{"formula": "orthorhombic CaPtH4", "sg": "Immm, orthorhombic", "case": "(100) surface, 3.9-Å-thick slab", "xc": "HISS+SOC", "EA [eV]": 3.02}
{"formula": "tetragonal FrLiPo", "sg": "P4/nmm, tetragonal", "case": "(100) surface, 10.3-Å-thick slab", "xc": "PBEsol", "EA [eV]": 2.41}